DFT results

rVV10 predicts that a free-standing 2D crystal of monoclinic Pt3VS3Se5 [Cm, monoclinic] (thickness 1 layer) (remark: doubtful) has a valence band maximum below the vacuum level of 5.39 eV.
PET-OMAD-S (machine-learned potential) gives the monoclinic Cu5Ru(100) surface [C2/m, monoclinic] (7.7 Å thick) a surface energy σ of 1.83 J m-2.
HSE12s predicts that the tetragonal AgPd4Ca5(110) surface [P4/mmm, tetragonal] (7.4 Å thick) has a calculated VBM–CBM gap of 0.00 eV.
DFT-HSE06 gives a (10-10)-oriented surface of hexagonal TiSiO4 (titanium orthosilicate) [P63mc, hexagonal] (4.8 Å thick) a calculated VBM–CBM gap of 2.24 eV.
r2SCAN+rVV10 predicts that the cubic Mn2TaGe(110) surface [Fm-3m, cubic] (4.2 Å thick) has a magnetic moment of 1.28 μ_B/atom.
SevenNet-0 (machine-learned potential) gives a silicon-for-palladium substitution (SiPd) in CsCl-type CuPd (on 1 of 16 sublattice sites) a substitutional energy of -0.37 eV.
rVV10 predicts that monoclinic PtSnTaS6 [Cm, monoclinic] has a formation enthalpy of -0.65 eV/atom.
DFT-r2SCAN predicts that Sn substituting for P (site 3 of 4) in Ga2AlP2As [P3m1] (1 in 12) has a substitutional energy of 2.28 eV.
optB88-vdW gives a neutral zinc vacancy (VZn) (next to 12 Zn) in orthorhombic Zn14AgHf [Amm2, orthorhombic] (vs. pure elements, 32 atoms/cell) (remark: doubtful: it includes the strain energy of another functional's geometry) a formation energy E_f of 0.69 eV.
DFT (LDA) gives the monoclinic ZnNa2PH(100) surface [P21/m, monoclinic] (12.0 Å thick) (remark: doubtful: it includes the strain energy of another functional's geometry) a surface energy σ of 0.35 J m-2.
r2SCAN+SOC predicts that the hexagonal InAgSr(10-10) surface [P-62m, hexagonal] (20.2 Å thick) has a vacuum work function of 2.58 eV.
DFT-PBEsol predicts that a neutral Sn vacancy in Mg2Au4Sn [C2/m] (42-atom cell) has a N(E) within ~0.4 eV of EF of 0.309 states/eV per atom.